DFT results

Crystal; Functional; Interface separation energy [J/m^2]; Shortest nearest-neighbour distance across the interface [Å]; V_CPD [eV]
HfMo2 (111)/Ti2InN (0001) interface; r2SCAN+rVV10; 5.74; 2.77; -0.0843
ZrSi (001)/Cu3Sn (100) interface; r2SCAN+rVV10; 2.47; 2.30; -1.19